First-principles data

Compound; Space group; System; Functional; Remark; Result
Mg4La2PtPd; Amm2; -; WC; -; electronic DOS in a window of about ±0.2 eV centered on the Fermi energy 0.575 states/eV per atom
Ni2CuGe4; R-3m; -; r2SCAN; -; electronic DOS in a window of about ±0.2 eV centered on the Fermi energy 0.336 states/eV per atom
ZrAuZn2; Fm-3m; (110) surface, 4.5 Å film; HSE06; doubtful; electronic DOS in a window of about ±0.2 eV centered on the Fermi energy 0.619 states/eV per atom
VW(111) surface; Fd-3m; film thickness 14.1 Å; HSE06; -; electronic DOS in a window of about ±0.2 eV centered on the Fermi energy 0.656 states/eV per atom
Ca4Au5In(110) surface; P4/mmm; film thickness 5.0 Å; PBEsol; doubtful; electronic DOS in a window of about ±0.2 eV centered on the Fermi energy 0.510 states/eV per atom
GdHg; Pm-3m; -; r2SCAN; -; "electronic DOS in a window of about ±0.2 eV centered on the Fermi energy 0.763 states/eV per atom; Fermi velocity averaged over the Fermi surface 4.287 10⁵ m/s; spin polarization near the Fermi level 26.37 %; highest spin moment of any atom 7.443 μ_B"
Co2Pt(100) surface; Pnma; film thickness 5.1 Å; PBEsol+SOC; -; "electronic DOS in a window of about ±0.2 eV centered on the Fermi energy 1.162 states/eV per atom; highest spin moment of any atom 1.942 μ_B; magnitude of the largest atomic orbital magnetic moment 0.177 μ_B"
Hf3Ti2In(010) surface; Cmmm; film thickness 13.2 Å; PBEsol; -; electronic DOS in a window of about ±0.2 eV centered on the Fermi energy 1.571 states/eV per atom